r2SCAN with spin–orbit coupling predicts that LaTeF [P6_3/mmc, #194] (remark: The undoped crystal's own electrons and holes change the coefficient by 10 μV/K or more up to 10¹⁸ per cm³ at 900 K, and the second set's often at heavier doping and lower temperature too. Those values hang on the gap, and on giving electrons and holes the same relaxation time. r2SCAN usually makes a gap too narrow. HSE06 gives these bands a gap of 1.36 eV) has an undoped conductivity σ divided by scattering time τ at 600 K of 0.00014 ×10¹⁸ per Ω m s and an undoped conductivity σ divided by scattering time τ at 900 K of 0.0069 ×10¹⁸ per Ω m s.
r2SCAN with spin–orbit coupling gives ordered Cd0.5Zn0.5Se [I-42d, #122] a σ_aa/τ at zero doping and T = 900 K of 0.0017 ×10¹⁸ per Ω m s and an intrinsic σ/τ along c at 900 K of 0.0017 ×10¹⁸ per Ω m s.